Computed values

r2SCAN molecular dynamics gives the recoil ejection of MoBr from the surface of initially clean Mo(110) with 1.2 Br atoms added per nm² (kick along the outward normal to the group MoBr as a whole with ligands that it shared with its neighbours, which has 10 Mo-Mo and 2 Br-Mo bonds to the surface and whose Mo lies 2.09 Å below the highest atom, 0.84 nm² cell at 0 K) (remark: not checked against measurements) a residual outward E_trans of escaped MoBr (est., E_recoil = 9.467 eV) of 0.04 eV, a residual outward E_trans of escaped MoBr (est., E_recoil = 9.988 eV) of 0.53 eV and a residual outward E_trans of escaped MoBr (est., E_recoil = 11.92 eV) of 2.60 eV.